First-principles data

LAK + Boltzmann transport with a constant mean free path gives SrGe2 in P-3m1 (r2SCAN structure) (remark: not checked against measurements) a transverse orbital magnetoresistance Δρ/ρ at Bλ = 100 T nm (averaged over three axes) of 3.4 %, a transverse orbital magnetoresistance Δρ/ρ at Bλ = 1000 T nm (averaged over three axes) of 160 %, a longitudinal Lorentz-force magnetoresistance Δρ/ρ0 (three-axis mean, B × mean free path = 100 T nm) of 1.5 % and a longitudinal Lorentz-force magnetoresistance Δρ/ρ0 (three-axis mean, B × mean free path = 1000 T nm) of 38 %.

PBEsol + non-self-consistent spin-orbit coupling on rescaled r2SCAN geometries gives a substrate-free layer, 0.95 nm thick, parallel to the (111) plane of silver in Fm-3m (4 ML, T = 300 K, I ∥ [10-1]) (remark: not checked against measurements) a ballistic conductance divided by width (Gb/W) of 11.6 G₀/nm, a specific ballistic conductance Gb/A of 0.959 ×10¹⁵ S/m², a bulk-normalized ballistic conductance per area of 1.04 and a conductivity ratio σ/σ_bulk assuming equal, constant relaxation times of 0.983.

r2SCAN ΔSCF on r2SCAN+rVV10 geometries gives a surface Co atom (bonded to 9 Co, and to C of the adsorbate; 0.1 Å above the adsorbate-free surface's top heavy atom; one of 3 alike) beside reacted AlMe2Cl (split into CH3Al (on Co), CH3 (on Co) and Cl (on Co)) on bare Co(0001) (coverage 1.19 per nm²) (remark: its lab check passed, but had no case like this; other products may be lower; about the mean of a spin-split line) a Co 2p3/2 relative binding energy (substrate line set to zero) of -0.04 eV, a Co 2p3/2 core-level shift excluding final-state screening, relative to the same line of the substrate of -0.07 eV and a core-hole screening contribution to the Co 2p3/2 BE shift relative to the substrate signal of 0.03 eV.

rev-vdW-DF2 predicts that parallel-stacked bilayer MoSe2 in AbA BcB registry (under -4% biaxial strain, stacking listed bottom to top, anions in uppercase) (remark: not checked against measurements) has a change in electrostatic potential from the bottom vacuum to the top vacuum of -37.9 mV, a wavenumber of the rigid-layer shear mode of 16.6 1/cm, a rigid-layer breathing mode frequency of 28.8 1/cm, a splitting between the two highest valence bands at K of 41 meV and a ΔV (electrostatic potential averaged over atomic sites, top layer − bottom layer) of -34.9 mV.

LAK on r2SCAN geometries predicts that an In atom (bonded to 5 O; 2.93 Å from the defect) at interstitial H (charge -1; as a hydroxyl; nearest metals Zn at 2.3 Å, Zn at 2.5 Å, In at 2.7 Å, In at 2.9 Å and In at 2.9 Å) in amorphous oxide of In and Zn in the atomic ratio 2:1 (remark: such values missed their lab check, which had only other elements; a learned potential made the glass; it may ionize in a larger cell; metals trap two of the electrons, and in HSE06 such forms are almost never as stable as charge +1; includes a lasting rearrangement of the glass) has a QCC C_Q for In-115 of 190 MHz.

B3LYP-D4/C-PCM with no outer waters predicts that [Zn(H2PO2)(H2O)5]⁺ in aqueous solution (octahedral, singlet, ligand bound by 1 O; ligand, in any protonation state: hypophosphite) has an internuclear distance between the most positively charged H and the O bonded to it of 0.971 Å, a zero-point energy of 392.9 kJ mol⁻¹ and a number of atoms coordinated to Zn of 6.

RPBE//rev-vdW-DF2 predicts that BHF2/Mo(110) (remark: the same calculation in rev-vdW-DF2 missed its lab check on binding energies) has a ΔG_ads (harmonic approximation, 200 °C, 10 Pa) of 0.70 eV, a ΔG_ads (harmonic approximation, 300 °C, 10 Pa) of 0.95 eV and a ΔG_ads (harmonic approximation, 400 °C, 10 Pa) of 1.21 eV.

r2SCAN predicts that wurtzite GaN with hafnium substituted on 18.8% of cation sites and a compensating cation-vacancy concentration of 6.25% of cation sites (σ = 0, monodomain, single SQS configuration, Ga36Hf9N48) (remark: not checked against measurements) has a piezoelectric stress coefficient e31 of -0.37 C/m², a piezoelectric stress coefficient e15 of -0.25 C/m² and an effective piezoelectric stress coefficient e31,f of a clamped film of -0.80 C/m².

r2SCAN+rVV10//rev-vdW-DF2 gives Ni(acac)2 adsorbed on Al/Ni-terminated NiAl(110) precovered with 12.2 Al per nm² (1.64 nm² cell, acac: acetylacetonate) (remark: the same calculation in rev-vdW-DF2 missed its lab check on clean surfaces; an adsorbed state may be short-lived; it binds differently on the clean surface) a ΔE_ads relative to the clean surface (positive = weaker adsorption) of -1.20 eV.

PBEsol on HSE06 geometries gives copper replacing silicon (CuSi) in 4H-silicon carbide (4H polytype, charge -2, spin 1/2, on the hexagonal site of Si, about Cs symmetry, nucleus: Si with 4 C at 1.81 to 1.91 Å, 3.08 Å from the atom with the most spin, mean of 2 alike) (remark: the isotropic part lacks core polarization) an isotropic ²⁹Si hyperfine parameter A_iso of -7.73 MHz and an axial component b of the ²⁹Si hyperfine tensor (A∥ = a + 2b) of -0.96 MHz.

r2SCAN gives Se on N's site at the perfect basal screw dislocation in GaN in P63mc (Burgers vector 1/3⟨11-20⟩, line along ⟨11-20⟩, core structure: shuffle set, in the middle of a six-membered ring, one defect per 12.7 Å of line) (remark: this method missed its lab check in Si) a defect–dislocation binding energy for q = +1, positive for attraction of 1.14 eV.

r2SCAN gives a freestanding 0.48-nm-diameter nanowire oriented along the [111] direction of copper in Fm-3m (10-atom repeat unit) (remark: partly reconstructed from the ideal cut) an average bond length change upon relaxation from the ideal cut of -2.1 % and a maximum wire width measured from nucleus to nucleus of 3.9 Å.